DFT results

HF2⁻-mediated Ge–O bond scission in the SiGe model cluster GeH2(SiH3)-OH in water, 3 further explicit waters, etchant at 1 mol/L, associative path; LC-ωPBE-D3(BJ)/SMD//B3LYP-D4 (remark: this method missed its lab check); G_rel of the reactant complex (RC) at 25 °C, with the infinitely separated reactants set to zero: 24.4 kJ/mol; relative free energy ΔG of the adduct IM1 at 25 °C (separated reactants taken as zero): 41.8 kJ/mol; ΔG‡ of TS2 (2 H transfers) measured from the separated reactants at 25 °C: 52.5 kJ/mol; ΔG(separated reactants → adduct Int2) at 25 °C: 24.7 kJ/mol; ΔG of the product complex vs. separated reactants (25 °C): 12.7 kJ/mol
the aqueous cleavage of the Si-Si bond of Si(OH)3-SiH2OH (a cluster model of silicon) by HF, 3 further explicit waters, etchant at 1 mol/L, associative path; ωB97M-V/SMD//B3LYP-D4 (remark: this method missed its lab check); G_rel of the reactant complex (RC) at 25 °C, with the infinitely separated reactants set to zero: 17.3 kJ/mol; first transition-state free energy with respect to infinitely separated reactants (silicon–fluorine bond formation and hydrogen transfer, 25 °C): 51.5 kJ/mol; relative free energy ΔG of the adduct IM1 at 25 °C (separated reactants taken as zero): 32.0 kJ/mol; Gibbs free energy of TS2 (Si–Si bond cleavage) relative to the separated reactants at 25 °C: 78.8 kJ/mol; relative Gibbs energy ΔG of INT2 (bond cleaved, incoming group bound to the central atom, 25 °C, separated reactants as zero): 41.8 kJ/mol; free energy at 25 °C of the third activated complex (2 hydrogen transfers) with the separated reactants taken as zero: 55.2 kJ/mol
aqueous cleavage of the Ti-N bond of Ti(OOH)(OH)2-NHTi(OH)3 (a cluster model of titanium nitride in peroxide) by HO2⁻ (keeping its O-O bond), 3 further explicit waters, etchant at 1 mol/L, a path on which the metal first binds the new group; r2SCAN-D4/SMD//B3LYP-D4 (remark: this method missed its lab check; includes the metal's uptake of water; the metal may hold too few waters; forms with a further bridge, which can be much lower, were left out); G_rel of the reactant complex (RC) at 25 °C, with the infinitely separated reactants set to zero: -36.6 kJ/mol; Gibbs free energy of the first intermediate (bond intact, new non-water ligand on the metal) relative to the separated reactants at 25 °C: -31.8 kJ/mol; ΔG‡ of TS2 (2 H transfers) measured from the separated reactants at 25 °C: -14.7 kJ/mol; Gibbs energy of the 2nd intermediate with respect to the infinitely separated reactants at 25 °C (bond retained, new group other than water coordinated to the metal): -57.5 kJ/mol; Gibbs free energy of TS3 (Ti–O bond formation with H transfer) relative to the separated reactants at 25 °C: -52.5 kJ/mol; ΔG of INT3 vs. separated reactants (bond intact, new ligand other than H2O on the metal, 25 °C): -73.9 kJ/mol
HF2⁻ attack on Si(OH)F2-OH in aqueous solution with Si–O bond cleavage, 3 further explicit waters, etchant at 1 mol/L, associative path; ωB97M-V/C-PCM//B3LYP-D4 (remark: this method missed its lab check); G_rel of the reactant complex (RC) at 25 °C, with the infinitely separated reactants set to zero: 0.1 kJ/mol; G(TS1) − G(separated reactants) for Si–F formation at 25 °C: 16.0 kJ/mol; relative free energy ΔG of the adduct IM1 at 25 °C (separated reactants taken as zero): -8.7 kJ/mol; G_rel of the second TS (H transfer and Si–O bond formation, 25 °C, zero at the isolated reactants): 23.2 kJ/mol; ΔG(separated reactants → adduct Int2) at 25 °C: 12.0 kJ/mol; TS3 free energy vs. free reactants (H transfer with Si-O bond rupture, 25 °C): 25.0 kJ/mol
H2F3⁻-mediated Si–O bond scission in the SiO2 model cluster Si(OSiH3)2(OH)-OSiH3 in water, 3 further explicit waters, etchant at 1 mol/L, associative path; ωB97M-V/SMD//B3LYP-D4 (remark: this method missed its lab check); G_rel of the reactant complex (RC) at 25 °C, with the infinitely separated reactants set to zero: 27.0 kJ/mol; Gibbs free energy of the first transition state (Si-F bond formation and 2 H transfers) relative to the separated reactants at 25 °C: 43.9 kJ/mol; relative free energy ΔG of the adduct IM1 at 25 °C (separated reactants taken as zero): 35.1 kJ/mol; relative free energy of the second transition structure (H transfer) at 25 °C, with the sum of the isolated reactants set to zero: 38.3 kJ/mol; ΔG(separated reactants → adduct Int2) at 25 °C: 34.9 kJ/mol; G(TS3, Si-O breaking) − ΣG(isolated reactants) at 25 °C: 38.5 kJ/mol
aqueous cleavage of the Si-O bond of SiF2-O in the ring SiF2O(SiH2O)4 (a cluster model of SiO2) by acid hydrolysis with H3O⁺, 3 further explicit waters, etchant at 1 mol/L, associative path; ωB97M-V/SMD//B3LYP-D4 (remark: this method missed its lab check; probably too high, as the hydronium must stay beside the bond); G_rel of the reactant complex (RC) at 25 °C, with the infinitely separated reactants set to zero: 39.5 kJ/mol; G(TS1) − G(separated reactants) for Si–O formation at 25 °C: 67.5 kJ/mol; relative free energy ΔG of the adduct IM1 at 25 °C (separated reactants taken as zero): 58.2 kJ/mol; relative free energy of the second transition structure (H transfer) at 25 °C, with the sum of the isolated reactants set to zero: 75.4 kJ/mol; ΔG(separated reactants → adduct Int2) at 25 °C: 74.5 kJ/mol; ΔG‡ for H transfer via TS3 measured from the separated reactants at 25 °C: 77.9 kJ/mol
the aqueous cleavage of the In-O bond of InF2(H2O)-OIn(OH)2(H2O) (a cluster model of In2O3) by HF with H3O⁺, 3 further explicit waters, etchant at 1 mol/L, its parts already together, a path on which the metal first binds the new group; r2SCAN-D4/SMD//B3LYP-D4 (remark: this method missed its lab check; includes the metal's uptake of water; the metal may hold too few waters; forms with a further bridge, which can be much lower, were left out); G_rel of the reactant complex (RC) at 25 °C, with the infinitely separated reactants set to zero: -146.9 kJ/mol; G(TS1) − G(separated reactants) for In–F formation at 25 °C: -116.9 kJ/mol; Gibbs energy with respect to the infinitely separated reactants of the intermediate with the bond intact and a new group other than water coordinated to the metal at 25 °C: -159.2 kJ/mol; ΔG of the product complex vs. separated reactants (25 °C): -97.4 kJ/mol
the aqueous cleavage of the In-As bond of InCl2(H2O)-AsH2 (a cluster model of InAs) by HBr, 3 further explicit waters, etchant at 1 mol/L, its parts already together, a path on which the metal first binds the new group; r2SCAN-D4/SMD//B3LYP-D4 (remark: this method missed its lab check; includes the metal's uptake of water; the metal may hold too few waters); G_rel of the reactant complex (RC) at 25 °C, with the infinitely separated reactants set to zero: 15.2 kJ/mol; G(TS1) − G(separated reactants) for In–Br formation at 25 °C: 27.8 kJ/mol; Gibbs free energy of the first intermediate (bond intact, new non-water ligand on the metal) relative to the separated reactants at 25 °C: -14.9 kJ/mol; relative free energy of the second transition structure (H transfer) at 25 °C, with the sum of the isolated reactants set to zero: 30.8 kJ/mol; Gibbs energy of the 2nd intermediate with respect to the infinitely separated reactants at 25 °C (bond retained, new group other than water coordinated to the metal): -1.9 kJ/mol; G(TS3, In-As breaking) − ΣG(isolated reactants) at 25 °C: 7.8 kJ/mol
the aqueous cleavage of the Ti-N bond of Ti(OH)3-NHTi(OH)3 (a cluster model of the oxidised surface of a nitride of Ti) by HF2⁻ with NH4⁺, 3 further explicit waters, etchant at 1 mol/L, its parts already together, a path on which the metal first binds the new group; LC-ωPBE-D3(BJ)/SMD//B3LYP-D4 (remark: this method missed its lab check; includes the metal's uptake of water; the metal may hold too few waters; forms with a further bridge, which can be much lower, were left out); G_rel of the reactant complex (RC) at 25 °C, with the infinitely separated reactants set to zero: -8.7 kJ/mol; first transition-state free energy with respect to infinitely separated reactants (titanium–fluorine bond formation and hydrogen transfer, 25 °C): 14.1 kJ/mol; Gibbs free energy of the first intermediate (bond intact, new non-water ligand on the metal) relative to the separated reactants at 25 °C: -52.4 kJ/mol; Gibbs energy of the Ti–F bond-forming transition state (TS2) at 25 °C measured from the reactants at infinite separation: -29.3 kJ/mol; Gibbs energy of the 2nd intermediate with respect to the infinitely separated reactants at 25 °C (bond retained, new group other than water coordinated to the metal): -72.4 kJ/mol; G(TS3, Ti-N breaking) − ΣG(isolated reactants) at 25 °C: -46.5 kJ/mol
Si–C bond cleavage in the SiC or SiCO cluster model SiF3-CH(SiH3)2 by HF in aqueous solution, 3 further explicit waters, etchant at 1 mol/L, associative path; DLPNO-CCSD(T)/CBS//B3LYP-D4 plus ωB97M-V/SMD solvation (remark: this method missed its lab check); G_rel of the reactant complex (RC) at 25 °C, with the infinitely separated reactants set to zero: 32.6 kJ/mol; first transition-state free energy with respect to infinitely separated reactants (silicon–fluorine bond formation and hydrogen transfer, 25 °C): 40.6 kJ/mol; Gibbs free energy change for forming the intermediate adduct from the separated reactants at 25 °C: 18.5 kJ/mol; Gibbs energy of the second transition state relative to the separated reactants (Si-O forms, Si-C breaks and 2 H transfers, 25 °C): 161.9 kJ/mol; ΔG of the product complex vs. separated reactants (25 °C): -55.9 kJ/mol
hydrolytic scission of the Si–N linkage of Si(OH)3-NHSiH3, a molecular model of silicon nitride, facilitated by F⁻ in aqueous medium, 3 further explicit waters, etchant at 1 mol/L, direct path with no adduct; LC-ωPBE-D3(BJ)/SMD//B3LYP-D4 (remark: this method missed its lab check); G_rel of the reactant complex (RC) at 25 °C, with the infinitely separated reactants set to zero: 14.9 kJ/mol; Gibbs energy of activation Δ‡G at 25 °C referenced to the separated reactants (Si–O bond making, Si–N bond breaking, hydrogen transfer): 79.3 kJ/mol; ΔG of the product complex vs. separated reactants (25 °C): -10.4 kJ/mol
neutral Si–N hydrolysis of Si(NH2)2F-N(SiH3)2 (Si3N4 cluster model) in water, 3 further explicit waters, in pure water, associative path; r2SCAN-D4/SMD//B3LYP-D4 (remark: this method missed its lab check); G_rel of the reactant complex (RC) at 25 °C, with the infinitely separated reactants set to zero: 16.4 kJ/mol; relative free energy ΔG of the adduct IM1 at 25 °C (separated reactants taken as zero): 39.0 kJ/mol; ΔG‡ of TS2 (3 H transfers) measured from the separated reactants at 25 °C: 45.3 kJ/mol; ΔG(separated reactants → adduct Int2) at 25 °C: -17.1 kJ/mol; ΔG‡ for H transfer via TS3 measured from the separated reactants at 25 °C: 8.7 kJ/mol; Gibbs energy of the third reaction intermediate (adduct) minus the summed Gibbs energies of the individual reactants at 25 °C: 8.7 kJ/mol
aqueous cleavage of the Si-Si bond of SiH(OSiH3)(SiH3)-SiH3 (a cluster model of silicon's native oxide) by F⁻, 3 further explicit waters, etchant at 1 mol/L, associative path; r2SCAN-D4/SMD//B3LYP-D4 (remark: this method missed its lab check); G_rel of the reactant complex (RC) at 25 °C, with the infinitely separated reactants set to zero: 20.3 kJ/mol; relative free energy ΔG of the adduct IM1 at 25 °C (separated reactants taken as zero): 27.7 kJ/mol; relative Gibbs energy ΔG of INT2 (bond cleaved, incoming group bound to the central atom, 25 °C, separated reactants as zero): 60.9 kJ/mol; Gibbs free energy of intermediate 3 (bond cleaved, new group on the central atom) relative to the separated reactants at 25 °C: 66.1 kJ/mol; free energy of the H-transfer transition state TS4 relative to the isolated reactants at 25 °C: 59.8 kJ/mol; ΔG of the product complex vs. separated reactants (25 °C): -59.6 kJ/mol
the aqueous cleavage of the Si-C bond of Si(NH2)3-CH2SiH3 (a cluster model of SiCN) by HF2⁻, 3 further explicit waters, etchant at 1 mol/L, associative path; ωB97M-V/SMD//B3LYP-D4 (remark: this method missed its lab check); G_rel of the reactant complex (RC) at 25 °C, with the infinitely separated reactants set to zero: 18.3 kJ/mol; G(TS1) − G(separated reactants) for Si–F formation at 25 °C: 28.6 kJ/mol; relative free energy ΔG of the adduct IM1 at 25 °C (separated reactants taken as zero): -15.9 kJ/mol; G_rel of the second TS (H transfer and Si–O bond formation, 25 °C, zero at the isolated reactants): 68.2 kJ/mol; ΔG(separated reactants → adduct Int2) at 25 °C: -6.2 kJ/mol; Gibbs energy of the third transition state relative to the separated reactants (Si-C breaks and H transfer, 25 °C): 92.8 kJ/mol
aqueous cleavage of the Si-H bond of SiH-H on an edge of a ten-atom cage cut from silicon and capped with H, as on a (100) face (a cluster model of silicon) by HF, 3 further explicit waters, etchant at 1 mol/L, associative path; LC-ωPBE-D3(BJ)/SMD//B3LYP-D4 (remark: this method missed its lab check); G_rel of the reactant complex (RC) at 25 °C, with the infinitely separated reactants set to zero: 26.1 kJ/mol; Gibbs free energy change for forming the intermediate adduct from the separated reactants at 25 °C: 85.7 kJ/mol; free energy of the Si–H cleavage/H-transfer transition state TS2 at 25 °C relative to the reactants at infinite separation: 80.6 kJ/mol; ΔG of the product complex vs. separated reactants (25 °C): -20.0 kJ/mol
SiO2 etching by aqueous HF2⁻ plus NH4⁺ (cluster Si(OH)F2-OSiH3, Si-O bond broken), 3 further explicit waters, etchant at 1 mol/L, its parts already together, associative path; PBE0-D3(BJ)/SMD//B3LYP-D4 (remark: this method missed its lab check); G_rel of the reactant complex (RC) at 25 °C, with the infinitely separated reactants set to zero: 15.2 kJ/mol; G(TS1) − G(separated reactants) for Si–F formation at 25 °C: 29.7 kJ/mol; relative free energy ΔG of the adduct IM1 at 25 °C (separated reactants taken as zero): -4.2 kJ/mol; G_rel of TS2 (Si–F forming, 3 × H transfer, 25 °C, zero at isolated reactants): 43.1 kJ/mol; ΔG(separated reactants → adduct Int2) at 25 °C: -9.9 kJ/mol; Gibbs energy of the third reaction intermediate (adduct) minus the summed Gibbs energies of the individual reactants at 25 °C: 21.3 kJ/mol
the aqueous oxidation of the Si-H bond of Si(OH)-H on an edge of a ten-atom cage cut from silicon and capped with H, as on a (100) face (a cluster model of silicon) by H2O2, 3 further explicit waters, etchant at 1 mol/L, multistep oxidation; ωB97M-V/C-PCM//B3LYP-D4 (remark: this method missed its lab check); G_rel of the reactant complex (RC) at 25 °C, with the infinitely separated reactants set to zero: 27.2 kJ/mol; Gibbs free energy change for forming the intermediate adduct from the separated reactants at 25 °C: 79.8 kJ/mol; G_rel of TS2 (H–O formation + Si–H scission + O–O scission + H transfer, 25 °C, zero at isolated reactants): 126.6 kJ/mol; ΔG of the product complex vs. separated reactants (25 °C): -422.1 kJ/mol
aqueous cleavage of the Sn-O bond of Sn(OH)3-OIn(OH)2(H2O) (a cluster model of an oxide of In, Ga, Zn or Sn, such as IGZO or ITO) by OH⁻, 3 further explicit waters, etchant at 1 mol/L, hydrolysis; ωB97M-V/SMD//B3LYP-D4 (remark: this method missed its lab check; includes the metal's uptake of water; the metal may hold too few waters; forms with a further bridge, which can be much lower, were left out); G_rel of the reactant complex (RC) at 25 °C, with the infinitely separated reactants set to zero: -124.7 kJ/mol; activation free energy ΔG‡ for breaking the Sn-O bond at 25 °C (referenced to infinitely separated reactants): -84.8 kJ/mol; ΔG of the product complex vs. separated reactants (25 °C): -84.9 kJ/mol
the aqueous oxidation of the Si-Si bond of Si(SiH3)2(OH)-SiH3 (a cluster model of silicon) by HO2⁻, 3 further explicit waters, etchant at 1 mol/L, multistep oxidation; r2SCAN-D4/SMD//B3LYP-D4 (remark: this method missed its lab check); G_rel of the reactant complex (RC) at 25 °C, with the infinitely separated reactants set to zero: -20.7 kJ/mol; G(TS1) − G(separated reactants) for Si–O formation at 25 °C: 16.7 kJ/mol; Gibbs free energy change for forming the intermediate adduct from the separated reactants at 25 °C: -0.7 kJ/mol; G_rel of TS2 (Si–O formation + Si–Si scission + O–O scission + H transfer, 25 °C, zero at isolated reactants): -14.3 kJ/mol; ΔG of the product complex vs. separated reactants (25 °C): -520.8 kJ/mol
aqueous scission of the indium–nitrogen bond in In(OH)2(H2O)-NHIn(OH)2(H2O) (a molecular model for InN) by HF in the presence of H3O⁺, 3 further explicit waters, etchant at 1 mol/L, its parts already together, a path on which the metal first binds the new group; PBE0-D3(BJ)/SMD//B3LYP-D4 (remark: this method missed its lab check; includes the metal's uptake of water; the metal may hold too few waters; forms with a further bridge, which can be much lower, were left out); G_rel of the reactant complex (RC) at 25 °C, with the infinitely separated reactants set to zero: -106.3 kJ/mol; G(TS1) − G(separated reactants) for In–F formation at 25 °C: -78.4 kJ/mol; Gibbs energy with respect to the infinitely separated reactants of the intermediate with the bond intact and a new group other than water coordinated to the metal at 25 °C: -108.5 kJ/mol; Gibbs free energy of TS2 (In–N bond cleavage with H transfer) relative to the separated reactants at 25 °C: -43.8 kJ/mol; ΔG of the product complex vs. separated reactants (25 °C): -111.9 kJ/mol
HF2⁻ attack on Si(OH)2F-H in water leading to Si–H cleavage, 3 further explicit waters, etchant at 1 mol/L, associative path; ωB97M-V/C-PCM//B3LYP-D4 (remark: this method missed its lab check); G_rel of the reactant complex (RC) at 25 °C, with the infinitely separated reactants set to zero: 4.6 kJ/mol; G(TS1) − G(separated reactants) for Si–F formation at 25 °C: 21.0 kJ/mol; Gibbs free energy change for forming the intermediate adduct from the separated reactants at 25 °C: 4.0 kJ/mol; free energy of the Si–H cleavage/H-transfer transition state TS2 at 25 °C relative to the reactants at infinite separation: 55.6 kJ/mol; ΔG of the product complex vs. separated reactants (25 °C): -104.3 kJ/mol
aqueous cleavage of the Si-H bond of Si(OSiH3)3-H (a cluster model of silicon's native oxide) by HF with acetic acid, 3 further explicit waters, etchant at 1 mol/L, its parts already together, associative path; ωB97M-V/SMD//B3LYP-D4 (remark: this method missed its lab check); G_rel of the reactant complex (RC) at 25 °C, with the infinitely separated reactants set to zero: 36.0 kJ/mol; G(TS1) − G(separated reactants) for Si–F formation at 25 °C: 63.1 kJ/mol; Gibbs free energy change for forming the intermediate adduct from the separated reactants at 25 °C: 47.2 kJ/mol; free energy of the Si–H cleavage/H-transfer transition state TS2 at 25 °C relative to the reactants at infinite separation: 80.9 kJ/mol; ΔG of the product complex vs. separated reactants (25 °C): -70.8 kJ/mol
aqueous cleavage of the Si-O bond of Si(OSi(OH)3)2(OH)-OSi(OH)3 (a cluster model of SiO2) by acid hydrolysis with H3O⁺, 3 further explicit waters, etchant at 1 mol/L, associative path; r2SCAN-D4/SMD//B3LYP-D4 (remark: this method missed its lab check; probably too high, as the hydronium must stay beside the bond); G_rel of the reactant complex (RC) at 25 °C, with the infinitely separated reactants set to zero: 19.9 kJ/mol; G(TS1) − G(separated reactants) for Si–O formation at 25 °C: 91.4 kJ/mol; relative free energy ΔG of the adduct IM1 at 25 °C (separated reactants taken as zero): 88.1 kJ/mol; ΔG(separated reactants → adduct Int2) at 25 °C: 88.5 kJ/mol; TS3 free energy vs. free reactants (H transfer with Si-O bond rupture, 25 °C): 89.3 kJ/mol; ΔG of the product complex vs. separated reactants (25 °C): 41.7 kJ/mol
Si-H bond cleavage in Si(SiH3)2(OH)-H (Si cluster model) by aqueous HF, 3 further explicit waters, etchant at 1 mol/L, associative path; LC-ωPBE-D3(BJ)/SMD//B3LYP-D4 (remark: this method missed its lab check); G_rel of the reactant complex (RC) at 25 °C, with the infinitely separated reactants set to zero: 18.6 kJ/mol; Gibbs free energy change for forming the intermediate adduct from the separated reactants at 25 °C: 60.5 kJ/mol; free energy of the Si–H cleavage/H-transfer transition state TS2 at 25 °C relative to the reactants at infinite separation: 68.5 kJ/mol; ΔG of the product complex vs. separated reactants (25 °C): -62.0 kJ/mol